Formula, Method, Remark, Result
bilayer PdS2, r2SCAN+rVV10, -, interlayer normal stiffness 80.6 GPa/nm; ks 23.1 GPa/nm; spacing between the closest atomic planes of the two layers 2.51 Å
CuSe2Cl homobilayer, r2SCAN+rVV10, this method failed a lab check: normal stiffness, interlayer normal stiffness 55.4 GPa/nm
bilayer GeS, r2SCAN+rVV10, this method failed a lab check: normal stiffness, interlayer normal stiffness 81.6 GPa/nm
bilayer BiOI, r2SCAN+rVV10, this method failed a lab check: normal stiffness, interlayer normal stiffness 35.3 GPa/nm